DFT results

Crystal; Space group; System; Functional; Remark; Result
9R-ZnS; -; -; PBEsol; -; maximum zone-centre vibrational frequency of the computational cell 336.7 cm⁻¹
Al3 As1 Ga1 Sb3; P3m1; +1.2% axial strain in the [0001] direction; PET-OMAD-S (machine-learned potential); without LO-TO splitting; highest Γ-point phonon frequency 337 cm⁻¹
Ag2CuAsS4; I-4; -; PBEsol; -; "G_Hill 18.15 GPa; VRH Young's modulus 50.23 GPa; elastic stiffness constant C11 91.05 GPa; elastic stiffness constant C12 66.81 GPa; elastic stiffness constant C13 63.25 GPa; elastic stiffness constant C33 81.07 GPa"
Ti2ZrVGe2; P-4m2; -1.5% biaxial strain in the (001) plane; HSE06; -; "near-Fermi-level density of states (DOS, window half-width ≈ 0.2 eV) 0.626 states/eV per atom; strain energy 6.615 meV/atom; mean in-plane stress σ_∥ (positive = tensile) -4.360 GPa"